1. Si: silicon with 2 Cu and 1 H added, in charge state −1, structure 1338ae: PBEsol energy relative to the starting structure 0.34 eV